DFT (r2SCAN) run on AlGa₄Rh [#140], tin substitutional on aluminum (Sn_{Al}), 1 of 4 replaced (remark: doubtful: the k-mesh, or the interpolation on it, may be too coarse) finished: lattice constant a = 6.390 Å, lattice constant c = 9.925 Å, mean distance from the doped site to its 2 nearest neighbours = 2.572 Å
OFR2 run on AlCo₂Ge [#123], indium substitutional on germanium (In_{Ge}), 1 of 8 replaced (remark: doubtful: the cells may be in different spin or electronic states, so their differences needn't come from the stated change) finished: density of states within about 0.4 eV of the Fermi level = 0.365 states/eV per atom
hybrid DFT (HSE06) run on SrRhSn [P4/nmm], (100) surface, 13.4 Å film finished: calculated band gap = 0.00 eV
PET-OMat-S (machine-learned potential) run on NaGeBiTe₃ [#156], neutral bismuth-site vacancy (V_{Bi}), 24-atom supercell, referenced to the pure elements finished: formation energy = 2.28 eV